DFT results

DFT-r2SCAN predicts that SrSi2O5 (#64) has a per cent change in a-axis length for a unit-cell volume change of 1 per cent of 0.19, a percent change in lattice parameter b per 1% change in volume of 0.23 and a Δc/c (%) per 1% ΔV/V of 0.58.

DFT-r2SCAN gives SrCaB5O9Cl·H2O (P1) (remark: signs depend on the cell's orientation) a SHG tensor component d22 of 1.02 pm/V, a SHG tensor component d33 of 0.94 pm/V, a SHG tensor component d11 of 0.86 pm/V, a SHG tensor component d31 of -0.72 pm/V, a SHG tensor component d13 of -0.52 pm/V and a SHG tensor component d12 of -0.48 pm/V.

DFT-r2SCAN predicts that BaAlGeH (P3m1) has a dω_max/dP of 12.1 cm-1/GPa, a Grüneisen parameter of the highest-frequency mode of 0.45, a γ_min for phonon modes with ω ≥ 50 cm-1 of 0.45 and a modulus of volume elasticity of 49 GPa.

PBEsol with spin–orbit coupling gives YbPdTl (P-62m) a phonon cutoff energy of 19 meV.

r2SCAN with spin–orbit coupling gives hole carriers in Sr2P4O12·6H2O (#2) (remark: The holes are so heavy that they may hop rather than move in bands, which the calculation assumes) a Seebeck coefficient (1e+18 cm⁻³ doping, 300 K) of 704 uV/K, a Seebeck coefficient (1e+19 cm⁻³ doping, 300 K) of 506 uV/K, a Seebeck coefficient (1e+20 cm⁻³ doping, 300 K) of 309 uV/K and a Seebeck coefficient (1e+21 cm⁻³ doping, 300 K) of 121 uV/K.

DFT-r2SCAN gives zinc borate phosphate (#8) (remark: signs depend on the cell's orientation) a lattice contribution to the linear electro-optic coefficient r62 of 1.17 pm/V, a lattice contribution to the linear electro-optic coefficient r31 of -0.33 pm/V, a lattice contribution to the linear electro-optic coefficient r53 of -0.33 pm/V, a lattice contribution to the linear electro-optic coefficient r23 of -0.48 pm/V, a lattice contribution to the linear electro-optic coefficient r11 of 0.22 pm/V and a lattice contribution to the linear electro-optic coefficient r33 of -0.47 pm/V.

DFT-r2SCAN predicts that AgCrTiS4 (I212121) has a vibrational free energy at 50 K of 40 meV atom⁻¹, a vibrational free energy at 100 K of 37 meV atom⁻¹, a vibrational free energy at 200 K of 21 meV atom⁻¹, a vibrational free energy at 298 K of -4 meV atom⁻¹, a vibrational free energy at 600 K of -123 meV atom⁻¹ and a vibrational free energy at 1000 K of -339 meV atom⁻¹.

DFT-r2SCAN gives barium disilicate (#15) a one-dimensional r.m.s. amplitude of vibration of barium atoms at 0 K of 0.040 Å, a one-dimensional r.m.s. amplitude of vibration of silicon atoms at 0 K of 0.043 Å and a one-dimensional r.m.s. amplitude of vibration of oxygen atoms at 0 K of 0.063 Å.

r2SCAN with spin–orbit coupling predicts that mobile electrons in Y3In3TiS8 (#166) (remark: The undoped crystal's own electrons and holes change the coefficient by 10 μV/K or more up to 10²⁰ per cm³ at 300 K, up to 10²⁰ at 600 K and up to 10²¹ at 900 K, and the second set's often at heavier doping and lower temperature too. Those values, of which some even have their sign reversed, hang on the gap, and on giving electrons and holes the same relaxation time. r2SCAN usually makes a gap too narrow. HSE06 gives these bands a gap of 0.30 eV) has a highest power factor normalised by the relaxation time at 300 K of 7.7 ×10¹⁰ W/(m K² s), a highest power factor normalised by the relaxation time at 600 K of 18 ×10¹⁰ W/(m K² s) and a highest power factor normalised by the relaxation time at 900 K of 21 ×10¹⁰ W/(m K² s).

DFT-r2SCAN gives FeRh2Se4 (#12) (calculated at 600 K) a median MFP of heat-carrying phonons of 6.3 nm, a median group velocity of heat-carrying phonons of 2.3 km s⁻¹ and a thermal-conductivity-weighted median phonon lifetime of 2.6 ps.

r2SCAN+rVV10 predicts that thallium hexachloroplatinate (#225) has a formation energy per atom of -1.04 eV per atom.

DFT-r2SCAN gives LiSiON (Pca21) a vibrational free energy at 50 K of 99 meV atom⁻¹, a vibrational free energy at 100 K of 98 meV atom⁻¹, a vibrational free energy at 200 K of 95 meV atom⁻¹, a vibrational free energy at 298 K of 86 meV atom⁻¹, a vibrational free energy at 600 K of 29 meV atom⁻¹ and a vibrational free energy at 1000 K of -98 meV atom⁻¹.